| crystal | space group | case | method | remark | result |
|---|---|---|---|---|---|
| an extra Ir atom in organosilicate glass (SiCOH) with one methyl group to each Si | - | charge +2, Fermi level at mid-gap, mean over cells' lowest sites | DD-PBE0 on r2SCAN geometries | not checked against measurements; the glass is a bond-switching model; this method may prefer other sites | solution energy (against a free Ir atom) 0.83 eV |
| nickel monosilicide (NiSi) | No. 62 | substitutional K impurity at the Ni site, chemical-potential range limited by precipitation of the pure elements or by vacancies forming spontaneously, without other compounds as competing phases | PBEsol on r2SCAN geometries | not checked against measurements | solution energy (Ni-rich, K from bulk K) 7.34 eV; solution energy (Si-rich, K from bulk K) 6.16 eV |
| tantalum (Ta) | No. 229 | substitutional Ga impurity | RPBE on r2SCAN geometries | not checked against measurements | solution energy (against bulk Ga) -0.19 eV |
| Ir atom inserted into amorphous Zr2Al2O7 | - | defect charge 0, energetically preferred site of each cell, arithmetic mean over cells | r2SCAN+rVV10 on r2SCAN geometries | not checked against measurements; a learned potential made the glass | solution energy (against bulk Ir) 4.06 eV; solution energy (against a free Ir atom) -3.51 eV |
| Ir | Fm-3m | Y on Ir's site | optB86b-vdW on r2SCAN geometries | not checked against measurements | solution energy (against bulk Y) -0.80 eV |
| hafnium carbide (HfC) | No. 225 | substitutional Ru impurity at the C site | optB86b-vdW on r2SCAN geometries | not checked against measurements | solution energy (against bulk Ru and diamond) 6.85 eV |
| ruthenium aluminide (RuAl) | No. 221 | substitutional Y impurity at the Al site, chemical-potential range limited by precipitation of the pure elements or by vacancies forming spontaneously, without other compounds as competing phases | optB86b-vdW on r2SCAN geometries | not checked against measurements | solution energy (Ru-rich, Y from bulk Y) 0.44 eV; solution energy (Al-rich, Y from bulk Y) 1.70 eV |
| an extra Sn atom in amorphous Ru50Zr50 | - | relaxed from the largest voids, mean over sites | r²SCAN | not checked against measurements; a learned potential made the glass | solution energy (against bulk Sn) -0.39 eV |